Simulation summary

| Crystal | Space group | Case | Method | Result |
|---|---|---|---|---|
| TiMoC | R3m, no. 160 | (11-20) facet, 9.1 Å film | MS-PBEl | work function 3.17 eV |
| Ti5Mo3N4 | Pmm2, no. 25 | neutral nitrogen vacancy (V_N) (next to 5 Mo and 1 Ti), 24-atom cell | DFT (r2SCAN) | density of states within about 0.4 eV of the Fermi level 0.607 states/eV per atom |
| LaScC | Pmmn, no. 59 | - | hybrid DFT (HSE06) | density of states within about 0.4 eV of the Fermi level 0.598 states/eV per atom |
| RhTaO4 | P2/c | - | DFT-PBEsol | bulk modulus 233 GPa |